DFT results

[r2SCAN] In2BAs3 (I4/mmm): volume = 20.3 Å³ per atom
[r²SCAN+rVV10] Ge2MnTe4 (R-3m), (0001) in-plane biaxial strain of +1% (remark: doubtful): energy relative to the unstrained cell = 1.481 meV/atom
[PBEsol] UFeS3 (Cmcm), +2.4% [001] uniaxial strain, lateral dimensions fixed: density of states within about 0.2 eV of the Fermi level = 1.431 states/eV per atom, spin polarisation near the Fermi level = 88.21 %, largest spin moment on one atom = 1.689 μB, energy relative to the unstrained cell = 6.605 meV/atom, uniaxial stress, positive in tension = 5.148 GPa
[LDA] MgIrLi2 (I4/mmm) (remark: doubtful): density of states within about 0.2 eV of the Fermi level = 0.476 states/eV per atom, mean Fermi velocity = 4.458 10⁵ m/s
[r2SCAN] CoFeBi2O8 (Cmmm), (100) in-plane biaxial strain of +1.5%: net moment = 0.39 μB per atom
[EAM (force field)] Pt3AgCu4 (P2/m): volume = 13.1 Å³ per atom
[r²SCAN+D3(BJ)] In2SnSi3O11 (P1): density = 4.279 g/cm³, mean distance to the nearest neighbour = 1.749 Å, lattice constant a = 5.345 Å, lattice constant b = 5.346 Å, lattice constant c = 9.245 Å, mean distance from the In site to its 5 nearest neighbours = 2.106 Å
[MS1] TlHgF3 (Pm-3m): onset of strong absorption (10 per μm) = 3.744 eV, reflectance at 589 nm = 11.07 %, refractive index at 589 nm = 1.997, extinction coefficient at 589 nm = 0.000, refractive index at 193 nm = 1.955, extinction coefficient at 193 nm = 0.505
[r²SCAN+D3(BJ)] C16H6S6 (C2/c): lowest optical phonon at the zone centre (negative if imaginary) = 37.02 cm⁻¹
[PBEsol] Ba2AuS2Br (R-3m): energy of formation = -1.57 eV per atom
[HSE06] Sc3FeO6 (Cmc21), ferromagnetic (001) sheets with alternating magnetization: theoretical smallest direct gap = 4.050 eV, largest spin moment on one atom = 4.057 μB
[PET-OMat-S (machine-learned potential)] CrCu2Pd (Fm-3m) (remark: not the ground state): volume = 13.8 Å³ per atom
[PET-OMAD-S (machine-learned potential)] In3GaP3Sb (Cm): shear modulus (Hill average) = 26.35 GPa, Young's modulus (Hill average) = 68.75 GPa, Poisson's ratio (Hill average) = 0.305, Vickers hardness (empirical estimate) = 3.979 GPa, longitudinal speed of sound in a polycrystal = 4.320 km/s, transverse speed of sound in a polycrystal = 2.290 km/s
[PBEsol] Sc6ZrSnO2 (Cm): lowest optical phonon at the zone centre (negative if imaginary) = 93.99 cm⁻¹
[LDA] Ru2MoCrN4 (P-6m2): density of states within about 0.2 eV of the Fermi level = 0.776 states/eV per atom
[LDA] Sc6SnGeN (F-43m) (remark: doubtful: it includes the strain energy of another functional's geometry): energy of formation = -1.04 eV per atom
[N12] B20 iron monosilicide, (110) in-plane biaxial strain of -1.5%: energy relative to the unstrained cell = 7.841 meV/atom, mean in-plane stress, positive in tension = -7.562 GPa
[LDA] Fe3Ir (P4/mmm), +2.4% biaxial strain in the (001) plane: net moment = 2.10 μB per atom
[r²SCAN+D3(BJ)] laitakarite (Bi4Se3), (10-10) in-plane biaxial strain of +2%: energy relative to the unstrained cell = 3.893 meV/atom, mean in-plane stress, positive in tension = 0.893 GPa
[r2SCAN] Mg4Ag2Au4InPb (P2/m): volume = 19.0 Å³ per atom
[PBEsol] Rb2MoBr6 (Fm-3m): volume = 31.2 Å³ per atom
[MS1] Zr5Al2Ge3 (R-3m) (remark: doubtful: it includes the strain energy of another functional's geometry): energy of formation = -0.50 eV per atom
[r²SCAN+D3(BJ)] Zr2SnS6 (P-3m1), -3.6% biaxial strain in the (0001) plane, other dimensions held: hole mass (harmonic mean over directions) = 0.392 m_e, energy relative to the unstrained cell = 34.95 meV/atom, mean in-plane stress, positive in tension = -7.257 GPa
[HSE06] ScPd2Sb (Immm): energy of formation = -1.07 eV per atom